Computed values

HSE06 run on Ba₃In₂O₅Te (P4/mmm) finished: computed least direct gap = 0.70 eV, computed band gap with spin-orbit coupling = 0.42 eV, computed least direct gap with spin-orbit coupling = 0.42 eV
r2SCAN+U shifted to the HSE06 gap run on Sr2FeO3Cl (P4/nmm) finished: refractive index at 589 nm (across c) = 2.01, refractive index at 589 nm (along c) = 1.96
r2SCAN run on Ba₃AuAl₄ (Pmmn) finished: states at the Fermi level per eV per atom of its element (Ba 5d) = 0.30, states at the Fermi level per eV per atom of its element (Au 5d) = 0.089, states at the Fermi level per eV per atom of its element (Al 3p) = 0.38
r2SCAN+rVV10 run on C2H6MnO6P2 (P-1) finished: field gradient Vzz (Mn) = 2.98 ×10²¹ V/m², field gradient's asymmetry (Mn) = 0.19, quadrupole coupling size (Mn) = 23.8 MHz, highest NQR line (Mn) = 7.08 MHz
r2SCAN+rVV10 run on VS₂ (C2/m) finished: magnetisation = 0.21 T, spin polarisation at Fermi level = 39 %
r2SCAN+U+rVV10 run on KNiScCl6 (P312) finished: computed least direct gap = 3.82 eV
r2SCAN run on Hf₃CoAl₃Si₂ (P-62m) finished: electrons per atom (filled shells, Si 3p) = 3.0, band centre from the Fermi level (filled shells, Si 3p) = -3.97 eV
r2SCAN+rVV10 run on In₂SiS₃ (P-1) finished: mean electron effective mass = 0.46 electron masses
r2SCAN run on Sc5TiAu6 (Immm) finished: states at Fermi level with spin-orbit coupling = 0.69 per eV per atom
r2SCAN run on Ca₂PtCu (Amm2) finished: absorption of a small sphere in water (400 to 700 nm) = 23 μm²/μm³, absorption of a small sphere in water (700 to 1350 nm) = 8.3 μm²/μm³
r2SCAN+U+rVV10 run on LiTl₃Mn₂Br₉ (P-3m1) finished: nearest neighbours (Mn–Br) = 2.55 Å, nearest neighbours (Li–Br) = 2.63 Å, nearest neighbours (Tl–Br) = 3.55 Å
r2SCAN run on Ca₃Pd₆PtB₂ (R-3m) finished: reflectance (450 nm) = 51 %, reflectance (550 nm) = 59 %, reflectance (633 nm) = 58 %, reflectance (650 nm) = 59 %